First-principles data

With DFT (PBEsol), we obtain for the Fe$_\text{Zn}$ defect (next to 2 S and 2 Se) in Mg$_3$Zn$_3$S$_2$Se$_4$ in P-4m2 (8.33% Fe doping) a cell parameter a of 4.017 Å, a c lattice constant of 17.12 Å, a doped-site bond distance d$_{avg}$, averaged over the 4 nearest neighbours of 2.373 Å and an atomic volume change ΔΩ/Ω$_0$ of -0.131 %.